Calculated properties

vdW-DF2 run on W(110) with adsorbed Br₂ and no other surface species or termination layer, coverage 0.88 per nm², reacted: split into 2 × Br (on W), 1 Br-Br bond opened finished: min. d(Br–W), adsorbate Br to surface W = 2.73 Å